Simulation summary

reaction IrCp(CO)2(g) + 15/7 AlH(CH3)2(g) → IrAl(s) + 8/7 AlCp(g) + 2 CO(g) + 25/7 CH4(g) by RPBE//rev-vdW-DF2 (remark: this method missed its lab check, putting depositions too far uphill) → reaction energy (electronic) -2.74 eV, free energy of reaction, ΔGr, at 200 °C and a partial pressure of 1 bar for each gas -4.23 eV, free energy of reaction, ΔGr, at 300 °C and a partial pressure of 1 bar for each gas -4.57 eV, free energy of reaction, ΔGr, at 400 °C and a partial pressure of 1 bar for each gas -4.88 eV
BAs (F-43m), uniaxial strain εzz, z ⊥ (111), εxx = εyy = εxy = 0 by DFT (r2SCAN) (remark: not checked against measurements) → ideal strength under uniaxial strain (first maximum of the true stress) 27.8 GPa, engineering strain corresponding to the ideal tensile strength 15 %, ideal-strength-to-longitudinal-modulus ratio (σ_ideal/M) 0.080
isolated Mn adatom on Ru(0001) under 1.5% biaxial compressive strain by DFT (PBEsol) (remark: not checked against measurements) → lowest hopping diffusion barrier 0.183 eV
pristine (010) surface of β-Ga2O3, ordered monolayer of the sulfonic acid C10H5F17O3S (R-SO3H → RSO3* + H*, R = 1H,1H,2H,2H-perfluorodecyl, H* on a surface anion), grafting density 2.91 molecules/nm², 2 per simulation cell by optB88-vdW on rev-vdW-DF2 geometries (remark: this kind of calculation missed its lab check; such changes were mostly too negative) → change in work function after coating, taken as the vacuum-level step with band bending neglected 0.69 eV
In-Ga-O in the amorphous phase (In:Ga at. ratio 2:1), O atom (bonded to 3 In and 1 Ga; 3.88 Å from the defect) at interstitial H (charge -1; as a hydroxyl; nearest metals Ga at 2.3 Å, In at 2.4 Å, In at 2.5 Å, In at 2.7 Å and In at 2.8 Å) by DFT (r2SCAN) (remark: such values missed their lab check; a learned potential made the glass; it may ionize in a larger cell; metals trap two of the electrons, and in HSE06 such forms are almost never as stable as charge +1) → oxygen-17 quadrupolar coupling C_Q 2.04 MHz, quadrupolar asymmetry 0.85
wurtzite ZnO (P6_3mc), rhodium on the zinc site, charge +2, spin 1/2, about Cs symmetry, nucleus: O with 4 Zn at 1.94 to 1.98 Å, 4.95 Å from the atom with the most spin, mean of 2 alike by DD-PBE0 on HSE06 geometries → ¹⁷O Fermi contact term -3.07 MHz, ¹⁷O dipolar hyperfine coupling T (A∥ = a_iso + 2T) -1.37 MHz, ¹⁷O CQ -0.46 MHz, spin-up minus spin-down electron count in the atom's Voronoi cell 0.008 electrons
β-SiC, platinum on the silicon site, 3C polytype, charge +1, spin 1/2, about C1 symmetry, nucleus: C with 4 Si at 1.88 to 1.89 Å, 4.76 Å from the atom with the most spin, mean of 2 alike by DD-PBE0 on HSE06 geometries → carbon-13 contact hyperfine coupling 16.9 MHz, anisotropic ¹³C HFC A_aniso (A∥ = A_iso + 2A_aniso) 2.88 MHz, spin-up minus spin-down electron count in the atom's Voronoi cell 0.027 electrons
α-quartz SiO2 (P3221), P on Si's site next to interstitial H, net spin 0 μB at charge 0 and 1 μB at charge -1 by hybrid DFT (HSE06) (remark: one charge is never the lowest (negative U); such energies were too low in their lab check) → vertical optical ionization energy, electron to the conduction band, initial charge state -1 2.83 eV, vertical optical emission energy, defect to valence band, charge -1 before capture 4.99 eV
(100) HfF4, ligand transfer F* + SiI4 → I* + SiFI3, which hands I to a top Hf atom (originally bonded to 6 F), surface area of 1.52 nm² per cell by r²SCAN+rVV10 → QTAIM charge of the reacting F atom in the transition state -0.87 e, QTAIM charge of the reacting Si atom in the transition state 2.03 e, QTAIM charge of the reacting I atom in the transition state -0.42 e
insertion reaction RhH(CO)4 + SiF2 → Rh(SiHF2)(CO)4 in the gas phase by ωB97X-D3(BJ) → length of the reacting Rh–H bond in the first reactant 1.58 Å, MBO(Rh–H) for the reacting bond in the first reactant 0.78, atomic charge of Rh in the first reactant from Hirshfeld population analysis 0.16 e
GaF3(01-12) plus one GaF3 unit, reaction Ga(OCH3)2* + F* + Si(CH3)3(OCH3)(g) → Ga(OCH3)3* + SiF(CH3)3(g) at the added Ga atom (originally bonded to 6 F), surface area of 2.01 nm² per cell by HSE06-D3(BJ)//r²SCAN+rVV10 (remark: not checked against measurements) → ΔE of ligand uptake -0.64 eV
bare monoclinic HfO2(-111) slab, recoil ejection of O from the surface, O knocked outward at 0° to the surface normal, starting 1.94 Å below the highest atom, 4 O-Hf bonds to the substrate, 1.31 nm² supercell at 0 K by r²SCAN+rVV10 on r²SCAN geometries (remark: not checked against measurements) → single-point removal energy of neutral O with no geometry optimization 9.70 eV
Ca-substituted InAs (F-43m, 1.56% Ca occupancy on the In site, 2.8×10²⁰ cm⁻³), ordered neutral dopants, r2SCAN+rVV10 lattice parameters of the pristine host, spin-orbit coupling neglected by TASK on r²SCAN geometries (remark: not checked against measurements) → penetration of the Fermi level into the valence band 0.108 eV, E_CBM − EF 0.813 eV
C (Fd-3m), Be on C's site, charge -1, spin 1/2, about C3v symmetry, nucleus: C with 3 C at 1.50 Å and 1 Be at 1.79 Å, with the most spin by r²SCAN on HSE06 geometries → spin-up minus spin-down electron count in the atom's Voronoi cell 0.390 electrons
diamond cubic Si, bismuth–vacancy pair (E center), charge +1, spin 1, about Cs symmetry, nucleus: Si with 4 Si at 2.36 Å, 5.92 Å from the atom with the most spin, mean of 2 alike by hybrid DFT (HSE06) (remark: the ground state is unsure) → spin-up minus spin-down electron count in the atom's Voronoi cell 0.016 electrons, local s-channel spin population (PAW-sphere projection) 0.001 electrons, p-orbital spin population in the atom's PAW sphere 0.007 electrons
luzonite Ga0.75Al0.25As, vanadium on the aluminum site, ordered alloy, under the most favorable growth conditions for the defect, Δμ_V = -0.57 eV and Δμ_Al = -0.49 eV relative to the elemental phases by r²SCAN with HSE06 band edges (remark: not converged with the cell's size; not checked against measurements) → formation energy at the VBM for charge state +1 1.35 eV